DFT results

Ag2SnCl6 (P4/mnc, No. 128) by MACE-MPA-0 (machine-learned potential) -> formation energy -0.83 eV per atom
HgZn7Te8 (Pm) by r²SCAN -> formation energy -0.51 eV per atom
Gd3Al3B2Si (P63/mmc, No. 194) by PBE+U -> formation energy -0.36 eV per atom
NiAs-type CuSn (P63/mmc, No. 194) by MS2 (remark: doubtful: it includes the strain energy of another functional's geometry) -> formation energy -0.09 eV per atom
ZnSiO3 (zinc metasilicate) (Pnma, No. 62) by PBE (remark: doubtful: it includes the strain energy of another functional's geometry) -> formation energy -1.97 eV per atom [experiment: ZnSiO3 (phase not stated): formation enthalpy = -1262 kJ/mol]
Zn4InCrO7 (P63/mmc, No. 194) by PBE+U -> formation energy -1.87 eV per atom
TaMo2ReS8 (Pmm2) by vdW-DF-C09 (remark: doubtful: it includes the strain energy of another functional's geometry) -> formation energy -1.17 eV per atom
Sc3In2N5 (I4/mmm) by PBE -> formation energy -0.95 eV per atom
CuPd2AuSn2 (P-3m1) by PET-OMat-S (machine-learned potential) -> formation energy -0.26 eV per atom
zinc blende technetium mononitride by PBE -> formation energy 0.05 eV per atom
Cd2ZnS2Se (P3m1, No. 156) by PET-OMAD-S (machine-learned potential) -> formation energy -0.63 eV per atom
TiCo2Ni (P4/mmm, No. 123) by optB88-vdW -> formation energy -0.38 eV per atom
Ca2V2Ta2O9 (P-3c1, No. 165) by PBE+U -> formation energy -3.07 eV per atom
TlPI4 (Cmmm) by PET-OMAD-S (machine-learned potential) -> formation energy -0.30 eV per atom
Pb4Se3Te (P4mm, No. 99) by LDA -> formation energy -0.46 eV per atom
Ta3Co3Ge2Si (P-6, No. 174) by PET-OMat-S (machine-learned potential) -> formation energy -0.43 eV per atom
orthorhombic palladium monosilicide by LAK (remark: doubtful: it includes the strain energy of another functional's geometry) -> formation energy -0.29 eV per atom [experiment: formation enthalpy = -57.8 kJ/mol]
AgMg2OH3 (P4/mmm, No. 123) by MACE-MPA-0 (machine-learned potential) -> formation energy -0.57 eV per atom
Ga5AlN4P2 (P3m1) by PBE -> formation energy -0.33 eV per atom
TaTiN2 (Cm, No. 8) by PBEsol -> formation energy -1.12 eV per atom
HfPtSi (F-43m, No. 216) by PBEsol -> formation energy -1.05 eV per atom
AgNiAl3 (P3m1) by SevenNet-0 (machine-learned potential) -> formation energy -0.32 eV per atom
La2Co2AlB2 (C2/c) by PBE -> formation energy -0.26 eV per atom
Zr4Se3Te5 (Pm) by rev-vdW-DF2 -> formation energy -0.95 eV per atom